Relaxed structures from a DFT study of the reaction (O)2AlCl* + H2O → (O)2Al(OH)* + HCl (co-reactant's ligand exchange; following O-H* + AlCl3 → O-AlCl2* + HCl and then O-H* + O-AlCl2* → (O)2AlCl* + HCl; the grafted Al is bonded to two O and one OH of the surface) on amorphous SiO2 with 4.1 OH per nm²

They can include metastable forms, forms that only their symmetry keeps from distorting, and reference structures, such as a clean host or a free molecule. Many lattices were held, and may come from another functional. Learned potentials proposed many of the starting structures, and made any amorphous part.

A slab (1 Al, 2 Cl, 11 H, 60 O and 29 Si atoms), relaxed in r2SCAN+rVV10 with the first 34 atoms held:
103
Lattice="12.0481 0 0 -0.1842 12.0409 0 0 0 25" pbc="T T F"
H 6.495 8.504 6
H 1.397 2.37 6.221
H 5.891 4.253 6.189
H 11.44 11.547 6.235
O 0.269 11.591 6.618
O 0.771 2.226 6.933
O 8.161 3.645 7.092
H 10.633 4.226 7.212
Si 6.606 3.958 7.436
Si 6.571 8.685 7.449
Si 0.771 0.764 7.654
O 7.192 10.182 7.744
H 2.94 4.14 7.884
Si 9.444 3.98 8.027
O 5.941 2.668 8.148
O 7.549 7.546 8.092
O 5.076 8.57 8.086
O 2.237 0.405 8.21
O 6.488 5.182 8.481
O 9.145 0.083 8.704
O 11.695 0.874 8.784
O 9.067 5.368 8.81
O 3.884 10.753 8.875
O 9.703 2.679 8.951
Si 7.654 6.183 8.968
Si 7.948 10.878 9.001
Si 3.326 0.06 9.347
Si 10.2 1.178 9.301
Si 4.285 9.267 9.312
O 8.806 9.659 9.647
O 2.968 8.441 9.835
O 6.863 11.426 10.101
O 5.329 9.28 10.562
O 2.308 11.819 10.685
Si 2.995 4.286 9.329
O 2.986 5.884 9.447
O 4.478 1.164 9.664
Si 5.362 2.524 9.678
O 4.373 3.752 9.987
O 1.792 3.566 10.148
O 7.318 6.443 10.527
Si 2.85 7.013 10.563
O 10.299 1.066 10.906
O 6.499 2.657 10.862
Si 9.225 9.5 11.209
O 1.41 6.792 11.27
O 4.153 7.006 11.547
O 10.716 10.006 11.473
O 11.724 3.209 11.568
Si 1.294 3.284 11.672
O 9.009 7.991 11.722
Si 7.088 11.462 11.707
O 9.028 3.158 11.787
Si 10.432 2.32 11.936
Si 7.655 7.13 11.938
Si 4.944 8.395 11.903
O 7.845 0.86 12.115
Si 7.588 2.443 12.054
O 8.229 10.405 12.099
Si 2.023 0.271 12.151
O 1.976 1.905 12.227
O 0.338 11.794 12.373
O 6.4 8.011 12.492
O 1.675 4.561 12.621
Si 1.155 6.107 12.724
O 5.844 11.166 12.694
O 3.906 9.208 12.828
Si 11.46 10.555 12.801
O 7.967 6.066 13.113
O 11.671 6.16 13.271
O 0.261 9.285 13.313
O 2.764 11.589 13.275
O 10.652 1.779 13.429
O 7.228 2.799 13.629
O 1.941 7.126 13.728
O 10.413 11.168 13.898
Si 3.33 10.22 13.959
Si 5.925 11.176 14.345
Si 1.137 8.408 14.367
Si 10.309 0.622 14.506
H 7.637 4.257 14.621
Si 8.196 6.407 14.686
H 8.03 10.513 14.697
O 6.174 0.668 14.805
O 8.73 0.799 14.828
Si 11.278 6.427 14.85
Si 7.384 1.715 14.912
O 2.246 9.454 14.893
O 7.13 10.221 14.888
O 4.561 10.575 14.927
O 9.715 6.824 14.971
H 7.145 8.363 15.229
O 7.923 4.887 15.334
O 7.151 7.398 15.356
O 0.076 7.729 15.386
O 11.648 5.073 15.623
O 11.218 0.752 15.826
O 7.299 2.54 16.252
H 11.067 1.492 16.423
H 11.177 4.793 16.422
Al 7.827 3.993 16.977
Cl 9.817 3.729 17.732
Cl 6.576 5.067 18.241

A slab (1 Al, 2 Cl, 11 H, 60 O and 29 Si atoms), relaxed in r2SCAN+rVV10 with the first 34 atoms held:
103
Lattice="12.0481 0 0 -0.1842 12.0409 0 0 0 25" pbc="T T F"
H 6.495 8.504 6
H 1.397 2.37 6.221
H 5.891 4.253 6.189
H 11.44 11.547 6.235
O 0.269 11.591 6.618
O 0.771 2.226 6.933
O 8.161 3.645 7.092
H 10.633 4.226 7.212
Si 6.606 3.958 7.436
Si 6.571 8.685 7.449
Si 0.771 0.764 7.654
O 7.192 10.182 7.744
H 2.94 4.14 7.884
Si 9.444 3.98 8.027
O 5.941 2.668 8.148
O 7.549 7.546 8.092
O 5.076 8.57 8.086
O 2.237 0.405 8.21
O 6.488 5.182 8.481
O 9.145 0.083 8.704
O 11.695 0.874 8.784
O 9.067 5.368 8.81
O 3.884 10.753 8.875
O 9.703 2.679 8.951
Si 7.654 6.183 8.968
Si 7.948 10.878 9.001
Si 3.326 0.06 9.347
Si 10.2 1.178 9.301
Si 4.285 9.267 9.312
O 8.806 9.659 9.647
O 2.968 8.441 9.835
O 6.863 11.426 10.101
O 5.329 9.28 10.562
O 2.308 11.819 10.685
Si 3.013 4.294 9.329
O 3.028 5.893 9.443
O 4.473 1.161 9.658
Si 5.363 2.514 9.667
O 4.379 3.743 9.991
O 1.798 3.61 10.159
O 7.32 6.412 10.541
Si 2.862 7.015 10.559
O 6.531 2.623 10.797
O 10.338 1.087 10.904
Si 9.199 9.479 11.217
O 1.413 6.788 11.251
O 11.718 3.266 11.548
O 10.68 10.005 11.518
O 4.141 7.022 11.571
Si 1.285 3.314 11.671
O 8.998 7.961 11.714
Si 7.101 11.484 11.706
O 9.032 3.176 11.775
Si 10.44 2.353 11.923
Si 4.953 8.403 11.91
Si 7.596 2.435 12.009
Si 7.649 7.09 11.961
Si 2.012 0.286 12.144
O 7.94 0.859 12.055
O 8.179 10.361 12.105
O 1.951 1.922 12.213
O 0.336 11.791 12.383
O 6.4 7.994 12.498
O 1.659 4.584 12.648
Si 1.168 6.139 12.718
O 5.854 11.28 12.713
O 3.944 9.248 12.838
Si 11.413 10.599 12.834
O 7.937 6.061 13.185
O 11.681 6.217 13.271
O 2.774 11.628 13.267
O 10.704 1.831 13.417
O 0.204 9.329 13.392
O 7.096 2.789 13.505
O 1.948 7.185 13.7
O 10.356 11.253 13.898
Si 3.371 10.278 13.953
Si 1.176 8.47 14.368
Si 5.949 11.265 14.367
Si 10.271 0.719 14.512
H 8.035 10.455 14.567
Si 8.257 6.521 14.712
O 9.707 7.255 14.703
O 8.711 1.002 14.823
Si 11.204 6.664 14.767
O 6.185 0.733 14.886
Si 7.323 1.876 14.862
O 2.285 9.505 14.886
O 7.138 10.268 14.872
O 4.582 10.644 14.934
H 7.013 8.324 15.254
O 7.124 7.373 15.43
O 0.161 7.754 15.431
O 8.544 5.15 15.638
O 11.127 5.278 15.642
H 9.548 5.013 15.674
O 11.166 0.822 15.845
O 7.19 2.788 16.14
H 10.906 1.475 16.508
H 11.444 5.199 16.549
Al 7.894 4.06 17.014
Cl 9.784 3.431 17.833
Cl 6.69 5.187 18.281

A slab (1 Al, 2 Cl, 11 H, 60 O and 29 Si atoms), relaxed in r2SCAN+rVV10 with the first 34 atoms held:
103
Lattice="12.0481 0 0 -0.1842 12.0409 0 0 0 25" pbc="T T F"
H 6.495 8.504 6
H 1.397 2.37 6.221
H 5.891 4.253 6.189
H 11.44 11.547 6.235
O 0.269 11.591 6.618
O 0.771 2.226 6.933
O 8.161 3.645 7.092
H 10.633 4.226 7.212
Si 6.606 3.958 7.436
Si 6.571 8.685 7.449
Si 0.771 0.764 7.654
O 7.192 10.182 7.744
H 2.94 4.14 7.884
Si 9.444 3.98 8.027
O 5.941 2.668 8.148
O 7.549 7.546 8.092
O 5.076 8.57 8.086
O 2.237 0.405 8.21
O 6.488 5.182 8.481
O 9.145 0.083 8.704
O 11.695 0.874 8.784
O 9.067 5.368 8.81
O 3.884 10.753 8.875
O 9.703 2.679 8.951
Si 7.654 6.183 8.968
Si 7.948 10.878 9.001
Si 3.326 0.06 9.347
Si 10.2 1.178 9.301
Si 4.285 9.267 9.312
O 8.806 9.659 9.647
O 2.968 8.441 9.835
O 6.863 11.426 10.101
O 5.329 9.28 10.562
O 2.308 11.819 10.685
Si 3.001 4.286 9.331
O 2.983 5.882 9.458
O 4.478 1.165 9.666
Si 5.367 2.523 9.682
O 4.381 3.755 9.987
O 1.802 3.556 10.148
O 7.308 6.445 10.523
Si 2.846 7.016 10.571
O 10.308 1.065 10.904
O 6.504 2.654 10.871
Si 9.223 9.495 11.207
O 1.409 6.792 11.287
O 10.72 9.988 11.463
O 11.731 3.214 11.562
O 4.149 7.012 11.555
Si 1.302 3.28 11.672
O 9.009 7.985 11.714
Si 7.093 11.466 11.709
O 9.042 3.157 11.792
Si 10.446 2.318 11.932
Si 7.649 7.131 11.931
Si 4.945 8.399 11.907
O 7.872 0.858 12.102
Si 7.603 2.439 12.059
O 8.224 10.396 12.099
Si 2.021 0.266 12.151
O 1.972 1.898 12.231
O 0.339 11.776 12.364
O 6.403 8.02 12.488
O 1.691 4.554 12.621
Si 1.162 6.094 12.739
O 5.849 11.206 12.708
O 3.92 9.217 12.841
Si 11.472 10.53 12.788
O 7.952 6.067 13.103
O 11.682 6.128 13.298
O 0.276 9.263 13.3
O 2.758 11.587 13.279
O 10.686 1.759 13.415
O 7.263 2.78 13.643
O 1.95 7.112 13.743
O 10.423 11.137 13.885
Si 3.331 10.226 13.968
Si 1.142 8.394 14.371
Si 5.927 11.204 14.36
Si 10.342 0.603 14.483
H 7.599 4.279 14.608
Si 8.17 6.428 14.675
H 8.022 10.511 14.659
O 8.761 0.733 14.808
O 6.212 0.685 14.858
Si 7.454 1.705 14.931
Si 11.256 6.419 14.865
O 9.695 6.834 14.946
O 2.247 9.45 14.897
O 7.126 10.227 14.883
O 4.556 10.61 14.935
H 7.145 8.406 15.208
O 7.826 4.927 15.324
O 7.142 7.44 15.34
O 0.068 7.723 15.385
O 11.573 5.074 15.677
O 11.282 0.88 15.76
O 7.487 2.532 16.269
H 11.071 4.845 16.474
H 11.055 0.539 16.627
Al 7.638 4.084 16.98
Cl 9.479 4.414 17.992
Cl 5.965 4.842 17.964

A slab (1 Al, 1 Cl, 10 H, 60 O and 29 Si atoms), relaxed in r2SCAN+rVV10 with the first 34 atoms held:
101
Lattice="12.0481 0 0 -0.1842 12.0409 0 0 0 25" pbc="T T F"
H 6.495 8.504 6
H 1.397 2.37 6.221
H 5.891 4.253 6.189
H 11.44 11.547 6.236
O 0.269 11.59 6.618
O 0.771 2.226 6.933
O 8.161 3.645 7.092
H 10.634 4.226 7.212
Si 6.606 3.958 7.436
Si 6.571 8.685 7.449
Si 0.771 0.764 7.654
O 7.192 10.182 7.744
H 2.94 4.14 7.884
Si 9.444 3.98 8.027
O 5.941 2.668 8.148
O 7.549 7.546 8.092
O 5.076 8.57 8.086
O 2.237 0.405 8.21
O 6.488 5.182 8.481
O 9.145 0.083 8.704
O 11.695 0.874 8.784
O 9.067 5.368 8.81
O 3.884 10.753 8.875
O 9.703 2.679 8.951
Si 7.654 6.183 8.968
Si 7.948 10.878 9
Si 3.326 0.06 9.346
Si 10.2 1.178 9.301
Si 4.285 9.267 9.312
O 8.806 9.659 9.647
O 2.968 8.441 9.835
O 6.863 11.426 10.101
O 5.329 9.28 10.562
O 2.308 11.819 10.685
Si 3.031 4.305 9.315
O 3.063 5.901 9.421
O 4.463 1.163 9.651
Si 5.348 2.511 9.65
O 4.387 3.749 9.992
O 1.816 3.597 10.118
O 7.327 6.442 10.524
Si 2.862 7.011 10.546
O 6.52 2.584 10.763
O 10.336 1.127 10.9
O 1.394 6.753 11.186
Si 9.118 9.492 11.258
O 11.717 3.345 11.447
Si 1.29 3.331 11.627
O 4.128 7.021 11.573
O 8.983 3.23 11.68
O 10.521 10.143 11.688
Si 7.044 11.521 11.713
Si 10.418 2.471 11.805
O 9 7.968 11.753
Si 4.988 8.371 11.919
Si 7.582 2.449 11.963
Si 7.696 7.015 11.987
Si 1.973 0.283 12.127
O 7.96 0.874 12.069
O 8.015 10.307 12.12
O 1.908 1.922 12.19
O 0.284 11.823 12.369
O 6.417 7.897 12.528
O 1.696 4.582 12.603
Si 1.143 6.127 12.667
O 5.765 11.436 12.703
O 4.029 9.242 12.886
O 8.068 5.852 13.023
Si 11.349 10.704 12.957
O 11.679 6.126 13.239
O 2.694 11.577 13.248
O 10.668 1.992 13.314
O 7.013 2.847 13.428
O 0.071 9.417 13.546
O 1.888 7.24 13.602
Si 3.333 10.249 13.953
O 10.452 11.507 14.115
H 7.44 9.818 14.344
Si 10.176 0.988 14.44
Si 1.076 8.435 14.382
Si 5.862 11.4 14.362
Si 8.542 5.564 14.565
Si 7.233 2.021 14.817
O 9.189 4.088 14.792
Si 11.308 6.317 14.848
O 6.113 0.862 14.933
O 8.646 1.191 14.853
O 9.722 6.655 14.906
O 2.245 9.451 14.865
O 7.159 10.58 14.859
O 4.493 10.77 14.934
O 0.116 7.612 15.404
O 7.276 5.813 15.536
O 11.658 4.952 15.627
O 10.984 1.821 15.704
Al 10.476 3.724 15.908
H 6.964 5.003 15.963
O 6.995 3.005 16.088
H 10.901 1.481 16.611
H 6.528 2.601 16.825
Cl 9.987 3.436 17.954

A slab (1 Al, 1 Cl, 10 H, 60 O and 29 Si atoms), relaxed in r2SCAN+rVV10 with the first 34 atoms held:
101
Lattice="12.0481 0 0 -0.1842 12.0409 0 0 0 25" pbc="T T F"
H 6.495 8.504 6
H 1.397 2.37 6.221
H 5.891 4.253 6.189
H 11.44 11.547 6.236
O 0.269 11.59 6.618
O 0.771 2.226 6.933
O 8.161 3.645 7.092
H 10.634 4.226 7.212
Si 6.606 3.958 7.436
Si 6.571 8.685 7.449
Si 0.771 0.764 7.654
O 7.192 10.182 7.744
H 2.94 4.14 7.884
Si 9.444 3.98 8.027
O 5.941 2.668 8.148
O 7.549 7.546 8.092
O 5.076 8.57 8.086
O 2.237 0.405 8.21
O 6.488 5.182 8.481
O 9.145 0.083 8.704
O 11.695 0.874 8.784
O 9.067 5.368 8.81
O 3.884 10.753 8.875
O 9.703 2.679 8.951
Si 7.654 6.183 8.968
Si 7.948 10.878 9
Si 3.326 0.06 9.346
Si 10.2 1.178 9.301
Si 4.285 9.267 9.312
O 8.806 9.659 9.647
O 2.968 8.441 9.835
O 6.863 11.426 10.101
O 5.329 9.28 10.562
O 2.308 11.819 10.685
Si 3.02 4.292 9.332
O 3.03 5.887 9.484
O 4.477 1.162 9.665
Si 5.367 2.517 9.663
O 4.389 3.747 9.993
O 1.821 3.562 10.147
O 7.315 6.374 10.548
Si 2.845 7.025 10.585
O 6.557 2.664 10.767
O 10.402 1.093 10.894
Si 9.181 9.471 11.221
O 1.398 6.781 11.274
O 10.69 9.912 11.513
O 11.751 3.283 11.558
O 4.105 7.071 11.62
Si 1.316 3.29 11.667
O 8.979 7.948 11.692
Si 7.131 11.537 11.715
O 9.104 3.208 11.756
O 8.06 0.898 11.885
Si 10.492 2.35 11.914
Si 7.666 2.454 11.927
Si 4.955 8.431 11.928
Si 7.635 7.087 11.95
Si 1.987 0.252 12.137
O 8.163 10.366 12.11
O 1.93 1.884 12.229
O 0.327 11.705 12.311
O 6.407 8.014 12.466
O 1.723 4.551 12.629
Si 1.17 6.085 12.73
Si 11.486 10.465 12.803
O 5.929 11.556 12.817
O 4.075 9.324 12.934
O 7.897 6.146 13.253
O 11.685 6.111 13.271
O 2.698 11.587 13.286
O 10.764 1.778 13.399
O 7.179 2.739 13.439
O 0.289 9.221 13.379
O 1.992 7.089 13.72
O 10.485 11.116 13.905
Si 3.368 10.301 14.019
Si 10.367 0.586 14.422
Si 1.191 8.338 14.413
Si 5.924 11.55 14.48
O 8.757 0.698 14.572
Si 8.19 6.864 14.691
O 9.714 7.375 14.666
Si 7.67 1.917 14.776
Si 11.089 6.487 14.761
O 2.323 9.406 14.91
H 7.955 10.841 14.944
O 7.056 10.489 15.006
O 4.517 10.93 14.967
O 6.356 0.989 15.125
H 7.063 8.85 15.086
O 7.108 7.878 15.252
O 0.146 7.547 15.406
O 10.664 5.122 15.501
O 11.167 0.725 15.815
O 8.368 2.958 15.762
O 8.054 5.651 15.867
Al 9.302 4.336 16.268
H 10.985 1.448 16.42
H 7.257 5.738 16.408
Cl 9.589 4.19 18.343

A slab (1 Al, 1 Cl, 12 H, 61 O and 29 Si atoms), relaxed in r2SCAN+rVV10 with the first 34 atoms held:
104
Lattice="12.0481 0 0 -0.1842 12.0409 0 0 0 25" pbc="T T F"
H 6.495 8.504 6
H 1.397 2.37 6.221
H 5.891 4.253 6.189
H 11.44 11.547 6.236
O 0.269 11.59 6.618
O 0.771 2.226 6.933
O 8.161 3.645 7.092
H 10.634 4.226 7.212
Si 6.606 3.958 7.436
Si 6.571 8.685 7.449
Si 0.771 0.764 7.654
O 7.192 10.182 7.744
H 2.94 4.14 7.884
Si 9.444 3.98 8.027
O 5.941 2.668 8.148
O 7.549 7.546 8.092
O 5.076 8.57 8.086
O 2.237 0.405 8.21
O 6.488 5.182 8.481
O 9.145 0.083 8.704
O 11.695 0.874 8.784
O 9.067 5.368 8.81
O 3.884 10.753 8.875
O 9.703 2.679 8.951
Si 7.654 6.183 8.968
Si 7.948 10.878 9
Si 3.326 0.06 9.346
Si 10.2 1.178 9.301
Si 4.285 9.267 9.312
O 8.806 9.659 9.647
O 2.968 8.441 9.835
O 6.863 11.426 10.101
O 5.329 9.28 10.562
O 2.308 11.819 10.685
Si 3.013 4.292 9.331
O 3.011 5.887 9.469
O 4.472 1.162 9.659
Si 5.365 2.513 9.668
O 4.38 3.742 9.995
O 1.8 3.582 10.148
O 7.292 6.471 10.509
Si 2.857 7.022 10.577
O 6.533 2.615 10.802
O 10.345 1.089 10.906
Si 9.194 9.472 11.213
O 1.415 6.797 11.284
O 10.684 9.999 11.462
O 11.73 3.255 11.57
O 4.14 7.033 11.583
Si 1.297 3.313 11.668
O 9.004 7.961 11.735
Si 7.098 11.491 11.708
O 9.041 3.167 11.782
Si 10.447 2.344 11.936
Si 7.659 7.078 11.95
Si 4.971 8.403 11.922
Si 7.603 2.431 12.01
Si 2.009 0.286 12.139
O 7.963 0.857 12.061
O 8.163 10.348 12.104
O 1.984 1.931 12.237
O 0.315 11.828 12.343
O 6.408 7.958 12.528
O 1.692 4.578 12.635
Si 1.175 6.129 12.749
O 5.849 11.331 12.72
Si 11.426 10.595 12.768
O 3.985 9.257 12.87
O 7.962 5.903 12.999
O 11.701 6.156 13.316
O 0.268 9.358 13.301
O 2.751 11.621 13.266
O 10.726 1.821 13.437
O 7.083 2.777 13.505
O 1.94 7.18 13.738
O 10.326 11.213 13.806
H 3.419 2.838 14.007
Si 3.37 10.283 13.969
H 7.914 10.22 14.277
Si 1.145 8.483 14.353
Si 5.956 11.298 14.381
Si 10.294 0.646 14.486
Si 8.527 5.708 14.496
O 9.232 4.277 14.706
O 9.659 6.853 14.817
O 6.231 0.761 14.939
O 8.768 1.034 14.869
Si 7.377 1.892 14.862
Si 11.258 6.537 14.865
O 2.276 9.501 14.885
O 7.153 10.328 14.86
O 4.563 10.72 14.945
Cl 3.868 3.464 15.032
O 0.056 7.837 15.372
O 7.316 5.736 15.59
H 6.669 6.447 15.577
O 11.26 0.659 15.772
O 11.56 5.272 15.83
Al 10.426 4.014 15.89
H 7.082 3.74 16.084
O 7.337 2.811 16.192
H 11.042 1.304 16.47
O 10.284 2.834 17.093
H 9.372 2.533 17.216

A slab (1 Al, 1 Cl, 12 H, 61 O and 29 Si atoms), relaxed in r2SCAN+rVV10 with the first 34 atoms held:
104
Lattice="12.0481 0 0 -0.1842 12.0409 0 0 0 25" pbc="T T F"
H 6.495 8.504 6
H 1.397 2.37 6.221
H 5.891 4.253 6.189
H 11.44 11.547 6.236
O 0.269 11.59 6.618
O 0.771 2.226 6.933
O 8.161 3.645 7.092
H 10.634 4.226 7.212
Si 6.606 3.958 7.436
Si 6.571 8.685 7.449
Si 0.771 0.764 7.654
O 7.192 10.182 7.744
H 2.94 4.14 7.884
Si 9.444 3.98 8.027
O 5.941 2.668 8.148
O 7.549 7.546 8.092
O 5.076 8.57 8.086
O 2.237 0.405 8.21
O 6.488 5.182 8.481
O 9.145 0.083 8.704
O 11.695 0.874 8.784
O 9.067 5.368 8.81
O 3.884 10.753 8.875
O 9.703 2.679 8.951
Si 7.654 6.183 8.968
Si 7.948 10.878 9
Si 3.326 0.06 9.346
Si 10.2 1.178 9.301
Si 4.285 9.267 9.312
O 8.806 9.659 9.647
O 2.968 8.441 9.835
O 6.863 11.426 10.101
O 5.329 9.28 10.562
O 2.308 11.819 10.685
Si 2.985 4.299 9.34
O 2.968 5.891 9.51
O 4.474 1.162 9.66
Si 5.353 2.522 9.665
O 4.361 3.744 9.988
O 1.77 3.597 10.159
O 7.299 6.472 10.509
Si 2.838 7.039 10.61
O 6.524 2.633 10.803
O 10.363 1.093 10.899
Si 9.197 9.469 11.211
O 1.412 6.861 11.362
O 10.693 9.999 11.426
O 4.134 7.048 11.602
Si 1.31 3.341 11.7
O 11.737 3.27 11.651
O 9.011 7.962 11.738
Si 7.106 11.497 11.706
O 9.056 3.17 11.753
Si 10.455 2.34 11.938
Si 4.985 8.405 11.93
O 7.976 0.867 12.029
Si 7.619 2.441 11.982
Si 7.677 7.059 11.957
Si 2.017 0.318 12.128
O 8.173 10.355 12.108
O 1.997 1.948 12.21
O 0.319 11.855 12.339
O 6.422 7.943 12.53
O 1.728 4.624 12.632
Si 11.479 10.571 12.711
O 5.87 11.366 12.74
Si 1.198 6.16 12.823
O 4.024 9.282 12.89
O 7.996 5.865 12.982
O 0.39 9.358 13.166
O 2.763 11.652 13.251
O 10.673 1.717 13.409
O 7.144 2.774 13.502
O 11.751 6.182 13.456
O 1.978 7.203 13.82
O 10.39 11.111 13.813
Si 3.384 10.326 13.959
Si 1.178 8.543 14.334
H 7.84 10.145 14.272
Si 10.255 0.544 14.429
Si 8.727 5.631 14.411
Si 5.951 11.337 14.4
O 9.631 4.307 14.508
O 9.629 6.964 14.73
O 8.73 0.875 14.818
Si 7.427 1.856 14.829
O 2.283 9.575 14.887
O 7.134 10.358 14.893
O 6.213 0.809 14.969
Si 11.227 6.712 14.956
O 4.551 10.782 14.958
Cl 0.782 3.003 15.261
O 0.013 8.058 15.347
Al 10.968 4.013 15.606
O 7.557 5.44 15.558
H 6.878 6.116 15.642
H 11.984 0.926 15.789
O 11.053 0.658 15.859
H 7.37 3.781 15.982
O 7.565 2.825 16.13
O 11.44 5.598 16.081
H 10.448 1.988 16.723
H 9.129 2.892 16.692
O 10.125 2.926 16.829

A slab (1 Al, 1 Cl, 12 H, 61 O and 29 Si atoms), relaxed in r2SCAN+rVV10 with the first 34 atoms held:
104
Lattice="12.0481 0 0 -0.1842 12.0409 0 0 0 25" pbc="T T F"
H 6.495 8.504 6
H 1.397 2.37 6.221
H 5.891 4.253 6.189
H 11.44 11.547 6.236
O 0.269 11.59 6.618
O 0.771 2.226 6.933
O 8.161 3.645 7.092
H 10.634 4.226 7.212
Si 6.606 3.958 7.436
Si 6.571 8.685 7.449
Si 0.771 0.764 7.654
O 7.192 10.182 7.744
H 2.94 4.14 7.884
Si 9.444 3.98 8.027
O 5.941 2.668 8.148
O 7.549 7.546 8.092
O 5.076 8.57 8.086
O 2.237 0.405 8.21
O 6.488 5.182 8.481
O 9.145 0.083 8.704
O 11.695 0.874 8.784
O 9.067 5.368 8.81
O 3.884 10.753 8.875
O 9.703 2.679 8.951
Si 7.654 6.183 8.968
Si 7.948 10.878 9
Si 3.326 0.06 9.346
Si 10.2 1.178 9.301
Si 4.285 9.267 9.312
O 8.806 9.659 9.647
O 2.968 8.441 9.835
O 6.863 11.426 10.101
O 5.329 9.28 10.562
O 2.308 11.819 10.685
Si 3.027 4.326 9.333
O 3.062 5.921 9.459
O 4.47 1.162 9.657
Si 5.364 2.512 9.667
O 4.378 3.74 9.992
O 1.802 3.701 10.2
O 7.318 6.46 10.519
Si 2.874 7.028 10.594
O 6.526 2.609 10.805
O 10.343 1.087 10.896
Si 9.191 9.473 11.214
O 1.447 6.75 11.318
O 10.672 10.039 11.437
O 11.716 3.278 11.558
O 4.147 7.047 11.608
O 9.036 3.183 11.737
Si 1.279 3.358 11.689
O 9.021 7.964 11.741
Si 7.103 11.501 11.706
Si 10.434 2.36 11.9
Si 4.996 8.41 11.934
Si 7.609 2.44 12.004
Si 7.694 7.05 11.971
Si 2.011 0.327 12.124
O 7.975 0.865 12.057
O 8.156 10.347 12.106
O 1.97 1.97 12.218
O 0.302 11.906 12.322
O 6.432 7.94 12.531
Si 11.447 10.637 12.719
O 5.853 11.352 12.716
O 1.586 4.577 12.771
Si 1.139 6.176 12.811
O 4.018 9.285 12.876
O 8.022 5.875 13.016
O 0.385 9.435 13.151
O 2.758 11.667 13.247
O 10.697 1.786 13.375
O 11.672 6.272 13.376
O 7.137 2.808 13.504
O 1.923 7.231 13.784
O 10.358 11.202 13.808
Si 3.394 10.337 13.95
H 7.836 10.121 14.197
Si 1.155 8.594 14.309
Si 10.25 0.646 14.431
Si 5.97 11.34 14.378
Si 8.649 5.682 14.509
H 0.788 3.488 14.555
O 9.511 4.342 14.738
O 9.604 6.991 14.79
O 6.236 0.801 14.927
O 8.765 1.037 14.889
Si 7.382 1.936 14.885
Si 11.21 6.766 14.912
O 2.29 9.583 14.87
O 7.177 10.38 14.851
O 4.571 10.775 14.94
H 0.131 2.176 15.289
O 0.23 3.168 15.281
O -0.027 8.126 15.302
O 7.434 5.604 15.599
H 6.771 6.299 15.633
O 11.299 0.797 15.685
Al 10.811 4.125 15.889
O 11.577 5.655 15.992
H 7.268 3.827 16.09
O 7.232 2.86 16.174
H 10.931 1.113 16.529
Cl 10.316 3.047 17.637

A slab (1 Al, 1 Cl, 12 H, 61 O and 29 Si atoms), relaxed in r2SCAN+rVV10 with the first 34 atoms held:
104
Lattice="12.0481 0 0 -0.1842 12.0409 0 0 0 25" pbc="T T F"
H 6.495 8.504 6
H 1.397 2.37 6.221
H 5.891 4.253 6.189
H 11.44 11.547 6.236
O 0.269 11.59 6.618
O 0.771 2.226 6.933
O 8.161 3.645 7.092
H 10.634 4.226 7.212
Si 6.606 3.958 7.436
Si 6.571 8.685 7.449
Si 0.771 0.764 7.654
O 7.192 10.182 7.744
H 2.94 4.14 7.884
Si 9.444 3.98 8.027
O 5.941 2.668 8.148
O 7.549 7.546 8.092
O 5.076 8.57 8.086
O 2.237 0.405 8.21
O 6.488 5.182 8.481
O 9.145 0.083 8.704
O 11.695 0.874 8.784
O 9.067 5.368 8.81
O 3.884 10.753 8.875
O 9.703 2.679 8.951
Si 7.654 6.183 8.968
Si 7.948 10.878 9
Si 3.326 0.06 9.346
Si 10.2 1.178 9.301
Si 4.285 9.267 9.312
O 8.806 9.659 9.647
O 2.968 8.441 9.835
O 6.863 11.426 10.101
O 5.329 9.28 10.562
O 2.308 11.819 10.685
Si 3.023 4.322 9.334
O 3.059 5.916 9.461
O 4.474 1.16 9.659
Si 5.366 2.511 9.667
O 4.372 3.733 9.996
O 1.791 3.699 10.199
O 7.317 6.461 10.518
Si 2.875 7.028 10.592
O 6.541 2.621 10.791
O 10.352 1.081 10.9
Si 9.199 9.471 11.21
O 1.443 6.763 11.311
O 10.688 10.023 11.413
O 11.727 3.259 11.617
O 4.148 7.045 11.605
Si 1.296 3.355 11.697
O 9.024 7.962 11.739
Si 7.105 11.495 11.706
O 9.053 3.161 11.784
Si 10.445 2.329 11.93
Si 4.995 8.41 11.933
O 7.973 0.864 12.043
Si 7.605 2.437 12.005
Si 7.693 7.054 11.97
Si 2.017 0.321 12.129
O 8.165 10.346 12.101
O 1.984 1.967 12.218
O 0.308 11.896 12.324
O 6.432 7.944 12.529
Si 11.451 10.622 12.704
O 5.861 11.343 12.721
O 1.607 4.592 12.761
Si 1.145 6.189 12.802
O 4.013 9.28 12.875
O 8.017 5.88 13.017
O 0.391 9.423 13.143
O 2.77 11.662 13.246
O 10.744 1.735 13.413
O 11.68 6.267 13.374
O 7.095 2.804 13.49
O 1.929 7.234 13.783
O 10.332 11.163 13.768
Si 3.397 10.332 13.954
H 7.849 10.128 14.208
H 11.853 2.558 14.298
Si 1.158 8.595 14.31
Si 5.973 11.334 14.384
Si 10.234 0.57 14.473
H 0.774 3.812 14.477
Si 8.639 5.69 14.511
O 9.487 4.341 14.732
O 8.737 1.035 14.814
O 9.61 6.987 14.792
O 6.217 0.797 14.931
Si 7.363 1.932 14.869
O 0.139 3.238 14.941
Si 11.216 6.763 14.911
O 2.29 9.583 14.873
O 7.187 10.384 14.859
O 4.579 10.756 14.943
O -0.023 8.121 15.302
O 7.425 5.617 15.601
H 6.772 6.32 15.65
O 11.202 0.588 15.753
Al 10.816 4.117 15.844
O 11.588 5.643 15.983
H 7.272 3.821 16.081
O 7.246 2.854 16.163
H 10.984 1.154 16.51
Cl 10.421 3.012 17.589
